Formula; Space group; Theory; Energy of formation [eV per atom]
Zr-Cu-Zn compound Zr2CuZn16; R3m, No. 160; r2SCAN; -0.19
C7H8O3S; P2_12_12_1, No. 19; r²SCAN+rVV10; -0.27
RbAuBr6 (rubidium gold bromide); P-1, No. 2; r²SCAN+rVV10; -0.63
AgV3O8 (silver vanadium oxide); P2_1/m, No. 11; r2SCAN; -2.23
Cs-Pb-Bi compound Cs3PbBi2; Ibam, No. 72; r²SCAN+rVV10; -0.44
ThCoGa; P-62m; r2SCAN; -0.44
silver hexafluoroarsenate; P-31c, No. 163; r2SCAN; -2.08
Ni-Rh-Zn compound Ni5Rh2Zn; Fmmm, No. 69; r2SCAN; -0.05